Simulation summary

SiO2 (P6222) by TASK → conduction-band effective mass 0.54 m_e [lab value: SiO2 (amorphous): electron mass 0.5 m_e (film, tunnelling effective mass, thermally grown thin oxide, Fowler-Nordheim tunnelling)]
ordered Sr0.5Ca0.5Au2O4 (I-4) by mBJ → conduction-band effective mass 3.54 m_e
Al4As3P (Cm) by r²SCAN (remark: doubtful) → conduction-band effective mass 0.32 m_e
ordered CdSnAs0.5P1.5 (C2) by LDA (remark: doubtful: the gap is so narrow that the bands may be inverted) → conduction-band effective mass 0.03 m_e
Al6As2PSb3 (P31m) by GGA-PBE (remark: doubtful: the gap is so narrow that the bands may be inverted) → conduction-band effective mass 0.11 m_e
ordered AlTa0.5Nb0.5O4 (Cm) by GGA-PBE → conduction-band effective mass 2.25 m_e
ordered Ge0.25Sn0.25Si0.5O2 (Immm) by GGA-PBE → conduction-band effective mass 0.29 m_e
ordered ZrNCl0.5Br0.5 (R3m) by LDA → conduction-band effective mass 0.87 m_e
CdGeBr6, sheet by GGA-PBE → conduction-band effective mass 1.55 m_e
2H-MoTe2 (P63/mmc), sheet, 2-layer stack by rev-vdW-DF2 → conduction-band effective mass 0.54 m_e
MgCd2Cl6 (P-31m) by revPBE+D3(BJ) → conduction-band effective mass 0.43 m_e
ordered Si2.25Ge0.75N4 (P1) by LDA → conduction-band effective mass 0.57 m_e
HfPtS2Se2 (Pm), sheet, 1-layer-thick film by GGA-PBEsol → conduction-band effective mass 0.42 m_e
TiGe2O6 (C222) by rSCAN (remark: doubtful) → conduction-band effective mass 2.46 m_e
Re3Te2Se2Br (P-1) by PBE+D3(BJ) → conduction-band effective mass 1.05 m_e
3R-MoS2 by rev-vdW-DF2 → conduction-band effective mass 0.64 m_e [lab value: MoS2 (P63/mmc): electron mass 0.85 m_e (approximate, electron-doped surface layer, density of order 1e13 cm-2, ARPES)]